Crystal & Method & Remark & Result \\
\hline
Fm-3m PbSe(110) on R-3m RbHoSe2(10-14) & r2SCAN+rVV10 & - & work of separation per unit area 0.478 J/m2; shortest nearest-neighbor distance across the interface 2.95 angstrom; interface dipole (ID) 0.549 eV \\
cubic ZnGa$_2$O$_4$(110)/orthorhombic CrSBr(001) junction & r2SCAN+rVV10 & - & work of separation per unit area 0.330 J/m2; shortest nearest-neighbor distance across the interface 2.90 angstrom; interface dipole (ID) 1.31 eV \\
orthorhombic YF$_3$(010)/cubic SnTe(110) junction & r2SCAN+rVV10 & - & work of separation per unit area 0.388 J/m2; shortest nearest-neighbor distance across the interface 2.76 angstrom; interface dipole (ID) 0.180 eV \\
Fdd2 Ba3P4(010) on Pnma CaSnO3(010) & r2SCAN+rVV10 & - & work of separation per unit area 1.07 J/m2; shortest nearest-neighbor distance across the interface 2.49 angstrom; interface dipole (ID) -0.762 eV \\
I-4 ZnIn2Te4(100) on I4/mmm Cs2HgO2(001) & r2SCAN+rVV10 & - & work of separation per unit area 0.225 J/m2; shortest nearest-neighbor distance across the interface 2.50 angstrom; interface dipole (ID) 1.88 eV \\
Im-3m Li(111) on Pm-3m TaIr3(111), fit 2 & r2SCAN+rVV10 & - & work of separation per unit area 2.77 J/m2; shortest nearest-neighbor distance across the interface 2.54 angstrom; contact potential V$_c$ -2.52 eV \\
cubic Rh$_2$P(100)/cubic Rh(100) junction, coincidence cell 2 & r2SCAN+rVV10 & - & work of separation per unit area 5.57 J/m2; shortest nearest-neighbor distance across the interface 2.70 angstrom; contact potential V$_c$ -0.495 eV \\
hexagonal Co(0001)/hexagonal AlB$_2$(0001) junction & r2SCAN+rVV10 & - & work of separation per unit area 4.16 J/m2; shortest nearest-neighbor distance across the interface 1.98 angstrom; contact potential V$_c$ -1.29 eV \\
Pnma GeS(100) on R-3m RbSmO2(10-11) & r2SCAN+rVV10 & - & work of separation per unit area 0.456 J/m2; shortest nearest-neighbor distance across the interface 1.82 angstrom; interface dipole (ID) 2.74 eV \\
cubic NbN(100)/tetragonal NdOCl(001) junction & r2SCAN+rVV10 & this method failed a lab check: work of separation & work of separation per unit area 0.478 J/m2 \\
I41/amd TiO2(112) on Fm-3m Na2O(110), fit 2 & r2SCAN+rVV10 & - & work of separation per unit area 1.74 J/m2; shortest nearest-neighbor distance across the interface 1.76 angstrom; interface dipole (ID) 2.70 eV \\
hexagonal La(0001)/rhombohedral LiTaO$_3$(11-20) junction & r2SCAN+rVV10 & this method failed a lab check: work of separation & work of separation per unit area 1.87 J/m2 \\
cubic Fe$_3$O$_4$(100)/tetragonal ThOS(001) junction & r2SCAN+rVV10 & this method failed a lab check: work of separation & work of separation per unit area 0.986 J/m2 \\
cubic KBr(110)/tetragonal CuInSe$_2$(110) junction & r2SCAN+rVV10 & - & work of separation per unit area 0.351 J/m2; shortest nearest-neighbor distance across the interface 2.71 angstrom; interface dipole (ID) -1.63 eV \\
hexagonal PrBr$_3$(10-10)/trigonal Mg$_4$Ta$_2$O$_9$(0001) junction & r2SCAN+rVV10 & - & work of separation per unit area 0.273 J/m2; shortest nearest-neighbor distance across the interface 2.65 angstrom; interface dipole (ID) 0.286 eV \\
cubic PbSe(110)/orthorhombic Sr$_2$GeSe$_4$(010) junction, coincidence cell 2 & r2SCAN+rVV10 & - & work of separation per unit area 0.656 J/m2; shortest nearest-neighbor distance across the interface 2.89 angstrom; interface dipole (ID) 0.270 eV \\
P-3m1 Ag2F(01-11) on I-42d CuGaTe2(110) & r2SCAN+rVV10 & this method failed a lab check: work of separation & work of separation per unit area 0.964 J/m2 \\
Fm-3m Al(100) on P4/nmm ThOSe(001) & r2SCAN+rVV10 & this method failed a lab check: work of separation & work of separation per unit area 0.598 J/m2 \\
P4/nmm SmSF(001) on P4mm BaTiO3(100) & r2SCAN+rVV10 & - & work of separation per unit area 1.05 J/m2; shortest nearest-neighbor distance across the interface 2.55 angstrom; interface dipole (ID) -0.317 eV \\
P-3m1 La2O3(0001) on F-43m AlP(110), fit 3 & r2SCAN+rVV10 & - & work of separation per unit area 1.42 J/m2; shortest nearest-neighbor distance across the interface 1.76 angstrom; interface dipole (ID) -1.53 eV \\
Bi(0001) on anti-anatase-structured Mo$_2$N(100) & r2SCAN+rVV10 & - & interface separation energy 1.20 J/m2; equilibrium interfacial distance d$_0$ 2.51 angstrom \\
tetragonal In(110)/tetragonal Hf$_2$Ge(211) junction & r2SCAN+rVV10 & - & work of separation per unit area 2.17 J/m2; shortest nearest-neighbor distance across the interface 2.77 angstrom; contact potential V$_c$ -0.169 eV \\
Ir(001) on Zr-ended SrZrO3(101) (orthorhombic perovskite structure) & r2SCAN+rVV10 & this method failed a lab check: a work of adhesion's change between two substrates & interface separation energy 1.94 J/m2; work of adhesion W$_{ad}$ (at most 2γ_metal) 1.94 J/m2; contact angle 117 degrees \\
P63/mmc GaSe(0001) on Pna21 MgGeN2(100) & r2SCAN+rVV10 & - & work of separation per unit area 0.369 J/m2; shortest nearest-neighbor distance across the interface 3.14 angstrom; interface dipole (ID) -0.00702 eV \\